Simulation summary

Task: estimate the DFT-r2SCAN result for MoGeC2 (space group R3m).
Answer: formation energy 0.5 eV/atom

Task: estimate the PET-MAD-S 1.6 (machine-learned potential) result for ZrTiN2 (space group R3m).
Answer: formation energy -1.6 eV/atom